* amorphous indium gallium oxide with an atomic In:Ga ratio of 3:1, In atom (neighbours O at 2.09, 2.16, 2.18, 2.21 and 2.29 Å; H at 1.92 Å; nearest metal In at 3.15 Å; 1.92 Å from the defect) at an O vacancy holding two H (charge +2; as one H on metal and a hydroxyl; the missing O was bonded to 3 In and 1 Ga; nearest metals In at 2.1 Å, Ga at 2.2 Å, In at 2.2 Å, In at 2.5 Å and In at 3.4 Å): HSE06 on r²SCAN geometries (remark: such values missed their lab check, which had only other elements; a learned potential made the glass) quadrupole coupling C_Q of ¹¹⁵In 138 MHz, field-gradient asymmetry η 0.51
* amorphous In-Ga-Zn oxide (In:Ga:Zn = 3:1:1), In atom (bonded to 4 O; 3.64 Å from the defect) at an O vacancy (charge 0; the missing O was bonded to 2 In and 2 Zn; nearest metals In at 1.6 Å, In at 1.8 Å, Zn at 2.3 Å, Zn at 2.5 Å and Zn at 3.2 Å): LAK on r²SCAN geometries (remark: such values missed their lab check, which had only other elements; a learned potential made the glass; includes a lasting rearrangement of the glass) quadrupole coupling C_Q of ¹¹⁵In -256 MHz